Calculated properties

We ran r2SCAN on an O atom (bonded to 1 In, 1 Ga and 1 Zn; 3.07 Å from the defect) at interstitial H (charge +1; as a hydroxyl; nearest metals Zn at 2.5 Å, Zn at 2.6 Å, In at 2.7 Å, Zn at 2.9 Å and Zn at 3.0 Å) in InGaZnO₄ quenched into the amorphous state at 3 K ps⁻¹ (remark: such values missed their lab check; a learned potential made the glass) and found that its ¹⁷O quadrupole coupling constant (C_Q) is 5.13 MHz and its asymmetry ηQ of the quadrupole coupling tensor is 0.50.
We ran HSE06 on r2SCAN geometries on an O atom (bonded to 2 In and 2 Zn; 3.88 Å from the defect) at interstitial H (charge -1; as a hydroxyl; nearest metals Zn at 2.2 Å, Zn at 2.3 Å, In at 2.5 Å, In at 2.6 Å and In at 2.6 Å) in indium zinc oxide (amorphous, 1 In per 3 Zn) (remark: such values missed their lab check; a learned potential made the glass; it may ionize in a larger cell; metals trap two of the electrons, and in HSE06 such forms are almost never as stable as charge +1; includes a lasting rearrangement of the glass) and found that its ¹⁷O quadrupole coupling constant (C_Q) is 1.96 MHz.
When an O atom (bonded to 2 Ga and 1 Zn; 2.68 Å from the defect) at interstitial H (charge -1; as H on metal; nearest metals Ga at 1.8 Å, In at 1.8 Å, Zn at 2.5 Å, In at 2.8 Å and Ga at 2.8 Å) in amorphous In-Ga-Zn oxide (In:Ga:Zn = 4:2:3) is calculated with LAK on r2SCAN geometries (remark: such values missed their lab check; a learned potential made the glass; usually not the lowest form at this charge), the ¹⁷O quadrupole coupling constant (C_Q) is 5.44 MHz.
When an O atom (bonded to 1 In, 1 Ga and 1 Zn at 1.84 to 2.12 Å) in a-In–Ga–Zn–O with cation ratio In:Ga:Zn = 5:1:3 (non-defective cell, melt-quench realization 2) is calculated with LAK on r2SCAN geometries (remark: such values missed their lab check; a learned potential made the glass), the ¹⁷O quadrupole coupling constant (C_Q) is 4.62 MHz.
When an O atom (bonded to 1 In and 2 Ga; 2.96 Å from the defect) at an O vacancy holding two H (charge +2; as one H on metal and a hydroxyl; the missing O was bonded to 1 In, 1 Ga and 2 Zn; nearest metals Ga at 1.7 Å, Zn at 2.1 Å, Zn at 2.3 Å, In at 2.8 Å and Ga at 3.5 Å) in a-In–Ga–Zn–O with cation ratio In:Ga:Zn = 1:3:2 is calculated with r2SCAN (remark: such values missed their lab check; a learned potential made the glass), the ¹⁷O quadrupole coupling constant (C_Q) is 5.38 MHz and the asymmetry ηQ of the quadrupole coupling tensor is 0.50.
We ran r2SCAN with semicore states on an O atom (bonded to 3 In at 2.03 to 2.09 Å) in a-In–Ga–Zn–O with cation ratio In:Ga:Zn = 3:1:1 (non-defective cell, melt-quench realization 2) (remark: such values missed their lab check; a learned potential made the glass) and found that its ¹⁷O quadrupole coupling constant (C_Q) is 4.93 MHz.
We ran r2SCAN on an O atom (bonded to 2 In and 1 Ga at 1.86 to 2.12 Å) (the lower in coupling of 2 such) in indium gallium oxide (amorphous, 2 In per 1 Ga) (non-defective cell, melt-quench realization 2) (remark: such values missed their lab check; a learned potential made the glass) and found that its ¹⁷O quadrupole coupling constant (C_Q) is 3.10 MHz and its asymmetry ηQ of the quadrupole coupling tensor is 0.58.
When an O atom (bonded to 2 Ga and 1 Zn; 2.93 Å from the defect) at an O vacancy holding two H (charge +2; as one H on metal and a hydroxyl; the missing O was bonded to 3 Ga; nearest metals Ga at 1.6 Å, Ga at 2.0 Å, Ga at 2.3 Å, Zn at 3.1 Å and Ga at 3.2 Å) in gallium zinc oxide (amorphous, 2 Ga per 1 Zn) is calculated with LAK on r2SCAN geometries (remark: such values missed their lab check; a learned potential made the glass), the ¹⁷O quadrupole coupling constant (C_Q) is 5.47 MHz.